PET-OMat-S (machine-learned potential) gives hexagonal Au3La (#194) a volume per atom of 23.1 A^3/atom.

GGA-PBEsol gives rhombohedral Au2CuSr (#166) (remark: without LO-TO splitting) a maximum zone-center phonon frequency (no LO-TO splitting) of 189 cm-1.

r2SCAN+rVV10 gives an Al-for-In substitution (AlIn) in rhombohedral In3Pd4 (#148) (site fraction 1/12) (remark: doubtful: it includes the strain energy of another functional's geometry) a substitution energy of -0.55 eV.

PET-OMat-S (machine-learned potential) predicts that orthorhombic Ag12AuCu (#65) has a vt (polycrystal) of 1.452 km/s and an elastic-constant Debye temperature TD of 188.5 K.

HSE predicts that the rhombohedral ordered Hg0.25Zn0.75S0.75Se0.25 (11-20) surface (#160) (d_slab = 5.9 Å) has a surface energy γ of 0.36 J/m2.

r²SCAN predicts that a Cd-for-Cu substitution (CdCu) in cubic CuNiTiZn (#216) (site fraction 1/8) has a substitution energy of 0.97 eV.

r²SCAN predicts that In5N3As2 (R-3m) has a N(E) within ~0.4 eV of EF of 0.242 states/eV per atom.

HSE predicts that neutral antisite Y on the Pt sublattice (YPt) (site 1 of 4) in monoclinic CuPt8Y3 (#8) (calculated in a cell of 36 atoms) has a N(E) within ~0.4 eV of EF of 0.387 states/eV per atom.

GGA-PBEsol gives the hexagonal Ca2ClN (11-20) surface (#194) (d_slab = 5.4 Å) a CBM depth below vacuum of 2.12 eV.

PET-OMat-S (machine-learned potential) gives a neutral In vacancy in In4Sn5 (I4/mmm) (27-atom cell, In-rich) a formation energy of 0.37 eV.

HSE predicts that a H-for-F substitution (HF) (2-fold site) in monoclinic F5SrY (#15) (site fraction 1/20) has a lattice parameter a of 4.283 Å, a unit cell dimension b of 15.72 Å, a c of 5.732 Å, an average distance from the dopant site to its 2 nearest neighbors of 2.251 Å and a change in average atomic volume of -0.194 %.

GGA-PBEsol gives BaAu2Si (I41/amd) a volume per atom of 28.2 A^3/atom.

BEEF-vdW gives CaMg5Sc4 (P4/mmm) a N(E) within ~0.4 eV of EF of 1.079 states/eV per atom.

r²SCAN predicts that a Pd-for-Pt substitution (PdPt) (site 3 of 3) in tetragonal Co3Pt5 (#123) (10% Pd doping) has a lattice parameter a of 2.705 Å, a c of 15.11 Å, an average distance from the dopant site to its 12 nearest neighbors of 2.726 Å and a change in average atomic volume of -0.223 %.

r²SCAN predicts that Cr substituting for Cu in Cu3N (Pm-3m) (4.17% Cr) (remark: doubtful: the moment doesn't fit the electron count, so bands are partly filled on this k-mesh) has a net spin magnetic moment per cell of 4.762 μ_B and a maximum atom-resolved spin moment of 3.263 μ_B.

HSE gives Sr5Ta2Sb2O15 (P3m1) a computed band gap Eg of 4.68 eV.

PET-MAD-S 1.6 (machine-learned potential) predicts that neutral F in an interstitial position (F_i) in hexagonal AsKRb2 (#194) (pure-element reservoirs, 32-atom supercell) has a formation energy of -5.06 eV.

BEEF-vdW gives tetragonal MnTaTi (#107) (remark: doubtful: it includes the strain energy of another functional's geometry) an enthalpy of formation of -0.18 eV atom⁻¹.

HSEsol gives Cu substituting for Pd (site 3 of 7) in Fe3Pd13 (Amm2) (1 in 26) (remark: doubtful) a net spin magnetic moment per cell of 27.95 μ_B.

optPBE-vdW predicts that a Sb-for-Te substitution (SbTe) in rhombohedral RbScTe2 (#166) (site fraction 1/14) (remark: doubtful: the k-mesh, or the interpolation on it, may be too coarse) has a substitution energy of 1.85 eV.

DFT-LDA predicts that a neutral As monovacancy (VAs) (site 1 of 2) in orthorhombic ordered AlAs0.8Sb0.2 (#44) (calculated in a cell of 30 atoms) (remark: doubtful: the moment doesn't fit the electron count, so bands are partly filled on this k-mesh) has a computed widest DOS gap near the Fermi level EF of 0.202 eV and a computed ε(lowest unoccupied) − ε(highest occupied) of 0.000 eV.

HSEsol predicts that the (11-20) surface of Cs5CuSb2 (R-3m) (9.5 Å film) has a computed Eg^dir of 0.613 eV.

r2SCAN+D3(BJ) gives cubic AsSe3Y4 (#221) a N(E) within ~0.4 eV of EF of 0.430 states/eV per atom.

r²SCAN predicts that a Pd-for-In substitution (PdIn) in wurtzite AsIn (#186) (12.5% Pd doping) has a lattice parameter a of 4.267 Å, a c of 7.027 Å, an average distance from the dopant site to its 4 nearest neighbors of 2.452 Å and a change in average atomic volume of -2.917 %.